Computed values

gaseous NbCl3 by ωB97M(2)//PBE0-D3(BJ) → E(BS singlet) − E(triplet) 19.9 kJ/mol
gaseous NiCl2(C2H4) by ωB97M-V//PBE0-D3(BJ) → E(BS singlet) − E(triplet) 44.6 kJ/mol
gaseous NiHCl by ωB97M-V//PBE0-D3(BJ) (remark: the program warned about an electronic state) → E(BS singlet) − E(triplet) 49.5 kJ/mol
gaseous Ti(NMe2)2 by ωB97M(2)//PBE0-D3(BJ) → E(BS singlet) − E(triplet) 29.0 kJ/mol
gaseous [V(vinyl)4]2 by r²SCAN-D4//PBE0-D3(BJ) (remark: a ground state's spin is unsure; a species has a lower, rearranged form) → E(BS singlet) − E(triplet) 1.3 kJ/mol
gaseous NiBr2 by PBE0-D3(BJ) → E(BS singlet) − E(triplet) 55.0 kJ/mol
gaseous WBr4 by r²SCAN-D4//PBE0-D3(BJ) → E(BS singlet) − E(triplet) 35.3 kJ/mol
gaseous NiCl2(CO) by ωB97M-V//PBE0-D3(BJ) (remark: a ground state's spin is unsure) → E(BS singlet) − E(triplet) 38.3 kJ/mol